Compound & System & Theory & Remark & Most stable charge state for E$_F$ at the valence band maximum of monolayer WS$_2$ [e] & Energetically most favourable defect charge with the Fermi level at the CB edge of a single WS$_2$ layer [e] \\
\hline
an S vacancy with added H near the interface of amorphous HfO2 on monolayer WS2 & 1.5 Å into the monolayer WS2 from interface 1 & TASK & one site in one model; shallow levels aren't counted; the passivant doesn't stay bonded at the defect; its depth differs with its charge & 1 & 0.00 \\